Simulation summary

Calculations on As2Te2Se [R-3m, #166] with HSE06+D3 yield a total magnetic moment per atom of 0.0 μ_B/atom.
With r2SCAN+rVV10, we obtain for Ce2MgNi2 [P4/mbm, #127] a formation energy from the elements of -0.2 eV atom⁻¹.
Calculations on Zn2Sn2SbP3 [C2, #5] with r2SCAN yield a shear modulus of elasticity of 38 GPa and an E of 96 GPa.
With r2SCAN, we obtain for Tb4GeSi3 [Pmm2, #25] a shear modulus of elasticity of 67 GPa and an E of 162 GPa.